{"compound": "rhombohedral germanium telluride", "system": "zinc interstitial (Zn(i))", "method": "DD-RSH-CAM", "distance from the Zn atom to its nearest neighbour, Ge (charge +2) [Å]": 2.52, "distance from the Zn atom to its nearest neighbour, Ge (charge 0) [Å]": 2.46}